{"formula": "cubic Sr₂CuSbO₆", "sg": "Fm-3m", "case": "uniaxial strain ∥ [001]: +2%", "xc": "DFT (PBEsol)", "net moment [μB per atom]": 0.00}
{"formula": "trigonal Sn₂GeTe₃", "sg": "P-3m1", "case": "(0001)-plane biaxial strain: +2%", "xc": "MACE-MPA-0 (machine-learned potential)", "energy relative to the unstrained cell [meV/atom]": 3.936, "mean in-plane stress, positive in tension [GPa]": 1.011}
{"formula": "hexagonal HfTe", "sg": "P-6m2", "xc": "DFT-LDA", "density of states within about 0.2 eV of the Fermi level [states/eV per atom]": 0.122}
{"formula": "rocksalt YN", "sg": "Fm-3m", "xc": "rev-vdW-DF2", "remark": "without LO-TO splitting", "top optical phonon [cm⁻¹]": 186}
{"formula": "monoclinic Cd₆Hg₂MgZnTe₁₀", "sg": "Pm", "case": "(001)-plane biaxial strain: -1%", "xc": "DFT (PBE)", "remark": "doubtful: the gap is so narrow that the bands may be inverted", "mean electron mass [electron masses]": 0.04}
{"formula": "cubic GaAlO₃", "sg": "Pm-3m", "xc": "AM05", "volume [Å³ per atom]": 9.6}
{"formula": "L10 NiZn", "sg": "P4/mmm", "xc": "DFT (PBE)", "lattice constant a [Å]": 2.716, "lattice constant c [Å]": 3.280, "density [g/cm³]": 8.512, "mean distance to the nearest neighbour [Å]": 2.526, "shortest distance from Zn to its first shell of neighbours [Å]": 2.526, "longest distance from Zn to its first shell of neighbours [Å]": 2.716, "observed": "a = 2.73, c = 3.19 Å (L1_0)"}
{"formula": "Sn2SSe", "case": "sheet", "xc": "HSE06 hybrid DFT", "ionization potential [eV]": 4.48}
{"formula": "B20 RuSi", "case": "at 1.5 GPa", "xc": "DFT (PBE)", "remark": "without LO-TO splitting", "top optical phonon [cm⁻¹]": 436}
{"formula": "trigonal ordered Ga₀.₅Al₀.₅N", "sg": "P3m1", "xc": "DFT (PBEsol)", "volume [Å³ per atom]": 10.9}
{"formula": "tetragonal CoNiCu₂", "sg": "P4mm", "case": "(001)-plane biaxial strain: -3.6%", "xc": "r2SCAN meta-GGA", "net moment [μB per atom]": 0.56}
{"formula": "orthorhombic NbTi₂TaGe₄", "sg": "Pmmm", "case": "at 16 GPa", "xc": "DFT (PBE)", "theoretical band gap [eV]": 0.00}
{"formula": "In2PAs", "sg": "I-42d", "case": "+1.6% biaxial strain in the (100) plane", "xc": "DFT (PBEsol)", "lattice constant c [Å]": 12.15, "density [g/cm³]": 5.133, "mean distance to the nearest neighbour [Å]": 2.584, "shortest distance from P to its first shell of neighbours [Å]": 2.564, "longest distance from P to its first shell of neighbours [Å]": 2.565, "strain normal to the (100) plane [%]": -1.785}
{"formula": "monoclinic AuCu₃Sn₄", "sg": "C2/m", "xc": "DFT (PBEsol)", "lattice constant a [Å]": 12.50, "lattice constant b [Å]": 4.194, "lattice constant c [Å]": 7.217, "density [g/cm³]": 9.259, "mean distance to the nearest neighbour [Å]": 2.589, "β of the conventional cell [°]": 125.1}
{"formula": "hexagonal HfTiWC", "sg": "P-6m2", "xc": "vdW-DF2", "remark": "doubtful: it includes the strain energy of another functional's geometry", "energy of formation [eV per atom]": -0.16}
{"formula": "hcp Zn", "xc": "DFT (PBEsol)", "bulk modulus [GPa]": 87, "observed": "bulk modulus 69.6 GPa (polycrystal, 293 K)"}
{"formula": "orthorhombic Cs₂Ca₂Cl₅Br", "sg": "Cmmm", "xc": "LDA (VWN)", "mean electron mass [electron masses]": 0.36}
{"formula": "cubic Tl₃CeF₆", "sg": "Fm-3m", "case": "at 2 GPa", "xc": "DFT (PBEsol)", "net moment [μB per atom]": 0.08}
{"formula": "monoclinic Mn₃Fe₃Ga₂", "sg": "C2/m", "case": "(010)-plane biaxial strain: +1.6%", "xc": "PET-OMat-S (machine-learned potential)", "volume [Å³ per atom]": 12.3}
{"formula": "tetragonal Sr₂HfZrO₆", "sg": "P4/m", "xc": "DFT (PBEsol)", "volume [Å³ per atom]": 13.6}
{"formula": "tetragonal TiGe", "sg": "P4/nmm", "case": "keeping the TiCu lattice", "xc": "DFT-LDA", "density of states at the Fermi level [states/eV per atom]": 1.050, "mean Fermi velocity [10⁵ m/s]": 3.532}
{"formula": "h-ScN", "sg": "P63/mmc", "xc": "DFT (PBE)", "density [g/cm³]": 3.604, "mean distance to the nearest neighbour [Å]": 2.154, "lattice constant a [Å]": 3.731, "lattice constant c [Å]": 4.507, "mean distance from the Sc site to its 4 nearest neighbours [Å]": 2.179, "observed": "ScN (Fm-3m): density 4.298 g/cm³ (X-ray)"}
{"formula": "tetragonal SnPbSi₁₄", "sg": "P-42m", "case": "keeping the SnGeSi₁₄ lattice", "xc": "PBE0", "theoretical smallest direct gap [eV]": 1.043}
{"formula": "monoclinic TaTiW₂", "sg": "P2/m", "xc": "r²SCAN+SOC", "remark": "doubtful: it includes the strain energy of another functional's geometry", "energy of formation [eV per atom]": -0.01}
{"formula": "rhombohedral Ni₃Cu₃Sn₂", "sg": "R-3m", "xc": "DFT (PBEsol)", "volume [Å³ per atom]": 13.3}
{"formula": "monoclinic W₃Ta", "sg": "P2/m", "xc": "DFT (PBE)", "bulk modulus [GPa]": 278}
{"formula": "cubic perovskite BaTiO₃", "case": "at 4 GPa", "xc": "HSEsol", "theoretical smallest direct gap [eV]": 3.143, "observed": "BaTiO3 (Pm-3m) at ambient pressure: band gap 3.41 eV (thermal gap from high-temperature equilibrium conductivity (above 600 C), conductivity minimum vs PO2)"}
{"formula": "hexagonal BaAlSi", "sg": "P-6m2", "case": "(0001)-plane biaxial strain: -0.5%", "xc": "DFT (PBEsol)", "lowest optical phonon at the zone centre (negative if imaginary) [cm⁻¹]": 114.9}
{"formula": "trigonal ordered NbS₁.₂₅Se₀.₇₅", "sg": "P3m1", "case": "(0001)-plane biaxial strain: +1%", "xc": "GFN1-xTB (tight binding)", "density of states within about 0.4 eV of the Fermi level [states/eV per atom]": 1.045, "energy relative to the unstrained cell [meV/atom]": 1.449, "mean in-plane stress, positive in tension [GPa]": 1.025}
{"formula": "omeiite (OsAs2)", "sg": "Pnnm", "xc": "RPBE", "shear modulus (Hill average) [GPa]": 112.0, "Young's modulus (Hill average) [GPa]": 268.6, "Poisson's ratio (Hill average)": 0.199, "longitudinal speed of sound in a polycrystal [km/s]": 5.359, "transverse speed of sound in a polycrystal [km/s]": 3.285}
{"formula": "monoclinic Al₃B₄N₇", "sg": "Cm", "case": "at 4 GPa", "xc": "rVV10", "hole mass (harmonic mean over directions) [m_e]": 1.223}
{"formula": "orthorhombic GaAlNP", "sg": "Pmc2₁", "xc": "DFT (PBEsol)", "lattice constant a [Å]": 3.506, "lattice constant b [Å]": 6.038, "lattice constant c [Å]": 5.686, "density [g/cm³]": 3.909, "mean distance to the nearest neighbour [Å]": 2.042, "shortest distance from Al to its first shell of neighbours [Å]": 1.901}